First-principles data

r2SCAN meta-GGA gives the (100) surface of Ni2TlS2 (I4/mmm) (5.6 Å film) a density of states within about 0.2 eV of the Fermi level of 0.829 states/eV per atom. PBE+U predicts that a sheet of VF4 has an electron affinity of 6.33 eV. PBE+D3(BJ) gives theta-alumina a calculated widest gap near the Fermi level of 4.623 eV and a calculated gap between filled and empty levels of 4.623 eV. As measured, it has a band gap of 7.4 eV (θ). DFT (PBEsol) predicts that a neutral Al-on-In antisite (site 1 of 2) in In2Ga3AlSb6 (P3m1) (36-atom cell, from the pure elements) (remark: doubtful: it includes the strain energy of another functional's geometry) has a defect formation energy of -0.30 eV. DFT (PBEsol) predicts that a neutral missing silicon atom in Ge3Si3N8 (P-6) (28-atom cell, from the pure elements) has a defect formation energy of 11.84 eV. optB88-vdW gives a neutral missing gallium atom (site 2 of 2) in NbGa2SbO8 (Cm) (36-atom cell, from the pure elements) (remark: doubtful: it includes the strain energy of another functional's geometry) a defect formation energy of 8.83 eV. PET-OMat-S (machine-learned potential) gives a selenium-for-phosphorus substitution in Al2PAs (P3m1) (under +1.2% of biaxial strain in the (0001) plane, 1 in 9) a substitution energy of 0.09 eV. PET-OMat-S (machine-learned potential) predicts that neutral antisite molybdenum on the tungsten sublattice in MoW2Si6 (C222) (36-atom cell, from the pure elements) has a defect formation energy of -0.56 eV. DFT-LDA predicts that a neutral boron self-interstitial in lanthanum hexaboride (Pm-3m) (28-atom cell) has a density of states within about 0.4 eV of the Fermi level of 0.127 states/eV per atom. DFT (PBEsol) predicts that CoRh (R-3m) has a lattice constant a of 2.603 Å and a lattice constant c of 12.50 Å. DFT (PBEsol) predicts that a manganese-for-zinc substitution (site 2 of 4) in Zn4CdMgO6 (P3m1) (6.25% Mn) (remark: doubtful: the moment doesn't fit the electron count, so bands are partly filled on this k-mesh) has a net spin moment of the cell of 4.874 μB and a largest spin moment on one atom of 4.217 μB. PET-OMAD-S+D3(BJ) (machine-learned potential) gives cadmium antimonide (Pbca) an energy of formation of 0.04 eV/atom. In the lab, it shows a formation enthalpy of -14.4 kJ/mol (298 K). r2SCAN meta-GGA predicts that rock-salt yttrium monoselenide (Fm-3m) has a highest zone-centre vibration of the computed cell of 207.5 cm⁻¹. DFT (PBEsol) gives a neutral W-on-Te antisite in a sheet of WSeTe (36-atom cell) a net spin moment of the cell of 2 μB and a largest spin moment on one atom of 0.704 μB. DFT (PBE) gives Zn2CdMgTe4 (Pmm2) a calculated band gap of 1.09 eV. r2SCAN meta-GGA gives SrCa2F6 (I4/mmm) a lattice constant a of 3.922 Å and a lattice constant c of 16.75 Å. DFT (PBEsol) gives a sheet of MgSnO2 (remark: doubtful) an ionization energy of 5.50 eV. DFT (PBEsol) predicts that Ca4Se3S (Pm-3m) has an elastic Debye temperature of 360.1 K. PBE+D3(BJ) predicts that a chlorine-for-selenium substitution (site 3 of 4) in Bi3Sb3Se4Te5 (P1) (1 in 8) has a lattice constant a of 4.257 Å, a lattice constant b of 10.13 Å, a lattice constant c of 11.20 Å, a mean distance from the doped site to its 6 nearest neighbours of 3.178 Å and a change in volume per atom of 0.827 %. r²SCAN+rVV10 gives Ti2LaKO6 (I-42m) a volume of 11.8 Å³/atom. DFT (PBE) gives a neutral Si vacancy in GeSiO4 (P21) (24-atom cell) a net spin moment of the cell of 4 μB and a largest spin moment on one atom of 0.587 μB. PBE+U predicts that Zr2TiSi3O12 (P2) has an energy of mixing from TiSiO4 and ZrSiO4 in the P2 structure of -5.903 meV/atom. DFT-LDA predicts that the (010) surface plane of marcasite-type nickel diantimonide (15.7 Å film) has a work function of 4.66 eV. DFT (PBEsol) gives a (001) film of PtCo (about 9 Å thick ({10-10} on the underlying hexagonal axes), with Rh for the outermost Pt) a density of states within about 0.2 eV of the Fermi level of 1.139 states/eV per atom, a spin polarisation near the Fermi level of -46.55 % and a largest spin moment on one atom of 2.021 μB.